DFT results

[HSE06 on r2SCAN geometries] low-density a-InGaZnO4 model with ρ = 5.24 g·cm⁻³, Ga atom (bonded to 4 O at 1.80 to 1.87 Å), pristine, quenched model 3 (remark: such values missed their lab check; a learned potential made the glass): nuclear quadrupole coupling constant C_Q of ⁷¹Ga = -16.2 MHz
[DFT (r2SCAN)] amorphous Ga2O3, Ga atom (bonded to 5 O; 2.33 Å from the defect) at interstitial H (charge -1; as a hydroxyl; nearest metals Ga at 2.3 Å, Ga at 2.5 Å, Ga at 2.6 Å, Ga at 2.9 Å and Ga at 3.2 Å) (remark: such values missed their lab check; a learned potential made the glass; metals trap two of the electrons, and in HSE06 such forms are almost never as stable as charge +1; includes a lasting rearrangement of the glass): nuclear quadrupole coupling constant C_Q of ⁷¹Ga = 14.0 MHz, asymmetry parameter η of the electric field gradient tensor = 0.86